Mg4La2PtAg (space group Amm2, orthorhombic) | r2SCAN | density of states within about 0.2 eV of the Fermi energy: 0.517 states/eV per atom | VRH shear modulus G: 26.23 GPa | aggregate Young's modulus Y (VRH): 67.92 GPa | Poisson's ratio from the Hill-averaged bulk and shear moduli: 0.294 | longitudinal sound speed in the polycrystalline material: 3.948 km s⁻¹ | v_t (polycrystal): 2.131 km s⁻¹
CdCuZn2Se4 (space group I-42m, tetragonal), on the lattice of MgCuZn2Se4 | HSE06 | density of states within about 0.2 eV of the Fermi energy: 0.455 states/eV per atom